Computed values

Al in Fm-3m, in tension along [111], other stresses relaxed / r2SCAN / interatomic distance for the most elongated Al–Al neighbor pair under 0% tensile strain 2.820 Å / interatomic distance for the most elongated Al–Al neighbor pair under 1% tensile strain 2.836 Å / interatomic distance for the most elongated Al–Al neighbor pair under 2.5% tensile strain 2.861 Å / interatomic distance for the most elongated Al–Al neighbor pair under 5% tensile strain 2.904 Å / interatomic distance for the most elongated Al–Al neighbor pair under 7.5% tensile strain 2.948 Å / interatomic distance for the most elongated Al–Al neighbor pair under 10% tensile strain 2.994 Å